r2SCAN meta-GGA run on single H atom inserted into amorphous W2C, one structural model, bottleneck (highest saddle) of the easiest percolating pathway, distances to W: 1.76, 1.78, 2.08 Å (remark: a learned potential made the glass) finished: ωim of H in the fixed host, lowest of three modes = 269 1/cm, intermediate of the three vibrational eigenfrequencies of the H atom in a static host = 1366 1/cm, vibrational frequency ν_max of H (highest of 3 modes, fixed host) = 1934 1/cm